Computed values

Task: estimate the r2SCAN+rVV10 result for Cu-site Fe in CoCuSn4 in No. 123 (1 in 4).
Answer: density of states within about 0.4 eV of the Fermi energy 0.446 states/eV per atom

Q: What does HISS give for a neutral S vacancy (site 1 of 8) in Hf2ZrNbS8 in Pm (24-atom cell)?
A: The density of states within about 0.4 eV of the Fermi energy is 0.258 states/eV per atom.

Q: What does PBEsol give for Yb9Si13Ge2 in No. 8 (middle pair) (remark: doubtful)?
A: The density of states within about 0.4 eV of the Fermi energy is 3.056 states/eV per atom.

Q: What does r2SCAN+D3(BJ) give for Y-site Ti in YLuO3 in No. 148 (1 in 6)?
A: The total spin magnetic moment of the cell is 1 μ_B and the largest local spin magnetic moment μ_spin is 0.734 μ_B.

Task: estimate the r2SCAN result for the (10-10) surface of Mn2ZnC in P63/mmc (7.3 Å film) (remark: doubtful).
Answer: spin polarisation in the vicinity of the Fermi level -15.14 %

Q: What does optPBE-vdW give for Nb-site Au in hexagonal NbB2 (1 in 8)?
A: The ΔE_sub is 5.3 eV.

Task: estimate the r2SCAN+rVV10 result for ScIn2Al2N5 in No. 8.
Answer: calculated largest energy gap near the Fermi level 2.466 eV and calculated energy of the lowest unoccupied state relative to the highest occupied state 2.466 eV

Q: What does PBEsol give for MoPd2Si3 in No. 26?
A: The K_0 is 195 GPa.

Task: estimate the WC result for Se-site Ge (4-fold site) in Bi2Se3O10 in No. 15 (1 in 6).
Answer: total spin magnetic moment of the cell 2 μ_B and largest local spin magnetic moment μ_spin 0.232 μ_B

Q: What does r2SCAN give for S-site Br in Sc3CrS6 in No. 148 (4.17% Br)?
A: The lattice parameter a is 6.395 Å, the c-axis lattice parameter is 17.36 Å, the ⟨d_NN⟩ (dopant site, 4-fold coordination) is 2.768 Å and the change in average atomic volume is 1.401 %.

Q: What does PBEsol give for FeAsSe in No. 14?
A: The average volume per atom is 15 Å3/atom.

Task: estimate the MN15-L result for Sn substituting for Bi in rhombohedral Bi in R-3m (1 in 32) (remark: doubtful).
Answer: density of states within about 0.4 eV of the Fermi energy 0.241 states/eV per atom

Q: What does HSE06 give for Cd2Mg3ZnS6 in No. 6?
A: The calculated band gap E_g is 3.2 eV.

Task: estimate the HSE06 result for a (110) slab of Ga2GeTe in No. 122 (8.4 Å film).
Answer: surface formation energy 0.6 J m⁻²

Task: estimate the PBEsol result for Hf2ZrTi3In2 in No. 69.
Answer: density of states within about 0.4 eV of the Fermi energy 1.099 states/eV per atom and alloy formation enthalpy from the P4/mmm parent compounds HfTi2In and HfZr2In 14.81 meV atom⁻¹

Task: estimate the HISS result for BaWO4 in No. 15.
Answer: calculated largest energy gap near the Fermi level 7.276 eV and calculated energy of the lowest unoccupied state relative to the highest occupied state 7.276 eV

Q: What does HSE06 give for TlInF3 in C2/m?
A: The CBM effective mass is 0.48 m_e.

Task: estimate the PBEsol result for TiPt4Au4 in Cm.
Answer: average volume per atom 16 Å3/atom

Task: estimate the PBEsol result for YCuSi in No. 47.
Answer: lattice parameter a 3.781 Å, cell length b 4.057 Å and c-axis lattice parameter 7.048 Å

Task: estimate the HSE06 result for a (010) slab of Ca2Pd2Ga in No. 15 (11.3 Å film).
Answer: density of states within about 0.2 eV of the Fermi energy 0.388 states/eV per atom

Q: What does TM give for C-site S in Cr23C6 in No. 225 (1 in 6)?
A: The density of states within about 0.4 eV of the Fermi energy is 0.892 states/eV per atom.

Q: What does PBEsol give for Nb4ZnSnC2 in No. 187?
A: The average volume per atom is 15 Å3/atom.

Q: What does r2SCAN give for a film, in (010) orientation, of W2Ga2Al7 (about 12 Å thick (on the ordered crystal's own axes))?
A: The E_vac − E_F is 4.1 eV.

Q: What does rev-vdW-DF2 give for the (100) surface of Ti2Pt in I4/mmm (11.0 Å film)?
A: The density of states within about 0.2 eV of the Fermi energy is 0.937 states/eV per atom.